Calculations on an O atom (bonded to 3 Ga at 1.86 to 1.93 Å) in amorphous 2:3:1 indium-gallium-zinc oxide (defect-free, quenched sample 7) with DFT (r2SCAN) (remark: such values missed their lab check; a learned potential made the glass) yield a NQCC C_Q for ¹⁷O of 4.89 MHz and an electric field gradient asymmetry parameter of 0.15.
Calculations on the etch step (*O)2SiF2 + H2O(g) → (*O)SiF2(OH) + *OH (H2O breaking the Si-O back bond; once the site has reacted with 1 HF) on amorphous SiO2 with a free OH density of 1.4 nm⁻² (at the Si that starts bonded to F at 1.58, F at 1.58, O at 1.59 and O at 1.61 Å, whose 1.61 Å bond breaks, 1.45 nm² cell) with r2SCAN+rVV10 (remark: one patch of a glass that a learned potential made; one site of one small amorphous model; the surface is metastable, as it has a lower form) yield an E_HOMO (slab, before reaction, vs. vacuum) of -8.19 eV, an E_LUMO − E_vac of the slab before reaction of -2.19 eV and a Δμ_z per cell (TS − initial surface, z pointing out of the surface) of -0.34 e Å.